Calculations on Li4Ba6Mg2NF17 [Cmmm] (carriers: holes) with HSE06 with spin-orbit coupling where it matters, at 300 K yield a density of states effective mass of holes calculated with the HSE06 hybrid functional of 4.26 m0.
Calculations on AgMg2AlTe4 [I-42m] with HSE06 with spin-orbit coupling where it matters, at 300 K yield a density of states effective mass of holes calculated with the HSE06 hybrid functional of 0.74 m0.